First-principles data

Within PBE, CoCu intermetallic (space group P4/mmm) is found to have a magnetic moment per atom of 0.9 Bohr magnetons per atom.
Within PBE+D3(BJ), a sheet of VNbS4 (space group Pm) (1 layer) is found to have a magnetic moment per atom of 0.3 Bohr magnetons per atom.
A two-dimensional crystal of rhenium silver chloride (ReAg$_2$Cl$_6$) (space group R-3) (2-layer) was studied in HSE06@PBE, where its magnetic moment per atom equals 0.3 Bohr magnetons per atom.
Within PBE, fcc Ni(001) surface (d$_{slab}$ = 6.9 Å) is found to have a magnetic moment per atom of 0.7 Bohr magnetons per atom.